We ran r2SCAN meta-GGA on Ca3ZnO4 (space group Pmn21) and found that its high-frequency dielectric constant is 3.37, its lattice contribution to the permittivity ε_latt is 6.47, its refractive index n is 1.83, its birefringence is 0.021, its reflectivity below the band gap is 0.087 and its optical polarizability is 12.7 Å³ per formula unit.